Computed values

According to r2SCAN+rVV10, one Ru atom on a free-standing pristine WSe2 monolayer with the trigonal prismatic 1H structure (at the top of the penetration barrier) has a sheet distortion energy (E_dist) of 6.35 eV.

At the rev-vdW-DF2 level, one Fe atom on a free-standing pristine NbS2 monolayer with the trigonal prismatic 1H structure (at the top of the penetration barrier) shows a sheet distortion energy (E_dist) of 3.21 eV.